{"compound": "Ti8Ga4CN3", "space_group": "P-3m1", "method": "LDA+SOC", "DOS near EF (about ±0.4 eV) [states/eV per atom]": 0.432}
{"compound": "Rh4NiZn", "space_group": "C2/m", "system": "(010) surface, 15.7 Å film", "method": "DFT-LDA", "calculated bandgap [eV]": 0.00}
{"compound": "V2Fe3Pt3", "space_group": "Pmmm", "system": "neutral Pt antisite on the vanadium site, pure-element reservoirs, 32-atom supercell", "method": "PET-OMat-S (machine-learned potential)", "defect formation energy [eV]": 1.00}
{"compound": "Hf2Si", "space_group": "I4/mcm", "system": "substitutional Cu on the Hf site, doped with 6.25% copper", "method": "HSE", "DOS near EF (about ±0.4 eV) [states/eV per atom]": 0.438}
{"compound": "RhIn2(1 1 1)", "space_group": "Fm-3m", "system": "10.9 Å thick layer", "method": "DFT-LDA", "specific surface energy [J/m^2]": 1.03}
{"compound": "ilmenite-type ZnGeO3", "space_group": "R-3", "system": "Pd substituting for Zn, 1 in 8", "method": "r2SCAN+rVV10", "energy of substitution [eV]": 3.50}
{"compound": "Sr7Pd2Ag2", "space_group": "Imm2", "system": "neutral Sr vacancy (next to 3 Ag and 2 Pd), supercell of 33 atoms", "method": "r2SCAN+D3(BJ)-ATM", "remark": "doubtful: a label or description may not fit the structure that was computed", "DOS near EF (about ±0.4 eV) [states/eV per atom]": 0.544}
{"compound": "CrPt12Pd3", "space_group": "P4/mmm", "method": "rVV10", "DOS near EF (about ±0.4 eV) [states/eV per atom]": 1.413, "near-EF spin polarization [%]": 13.51, "largest atomic spin magnetic moment [μB]": 2.389}
{"compound": "Li4TeSeO8", "space_group": "P222_1", "method": "SOGGA", "CBM effective mass [m₀]": 0.73}
{"compound": "Ba2AgCu(0 1 0)", "space_group": "P2_1/m", "system": "9.3 Å thick layer", "method": "DFT-LDA", "DOS near EF (about ±0.2 eV) [states/eV per atom]": 0.768}
{"compound": "TiTaNb2N4(1 1 0)", "space_group": "P4mm", "system": "6.5 Å thick layer", "method": "GGA-PBEsol", "DOS near EF (about ±0.2 eV) [states/eV per atom]": 0.512}
{"compound": "Ga7P3AsSb3", "space_group": "Cm", "system": "neutral O interstitial, 42-atom cell", "method": "N12", "calculated energy separation between the highest filled and lowest empty states [eV]": 0.000}